First-principles data

compound, system, theory, remark, reaction barrier measured from the adsorbed initial state [eV], saddle-point energy relative to the separated-reactant asymptote [eV], reverse activation energy [eV], overall forward barrier (maximum energy rise between any two states in reaction order) [eV]
"OH-terminated SiO₂(101) (α-cristobalite, single silanols, 4.9 OH nm⁻²)", "etch step (*O)3SiBr + HF(g) → (*O)2SiBrF + *OH (HF breaking the Si-O back bond), 1.63 nm² slab model", rev-vdW-DF2//r²SCAN+rVV10, r2SCAN+rVV10 missed its lab check on barriers, 1.50, 0.93, 0.19, 1.50